DFT results

r2SCAN + SOC run on rhombohedral CdRb3Cs3Br8 (space group R-3m, No. 166) finished: spin-splitting energy ΔE (VB) = 0.00 meV, k-linear spin-splitting coefficient of the valence band = 0.00 eV Å, spin splitting of the conduction band = 0.00 meV, SOC-induced spin-splitting parameter α (conduction band) = 0.00 eV Å
r2SCAN + SOC run on orthorhombic ordered In0.5Al0.5Cl2 (space group Pnma, No. 62) finished: spin-splitting energy ΔE (VB) = 0.00 meV, k-linear spin-splitting coefficient of the valence band = 0.00 eV Å, spin splitting of the conduction band = 0.00 meV, SOC-induced spin-splitting parameter α (conduction band) = 0.00 eV Å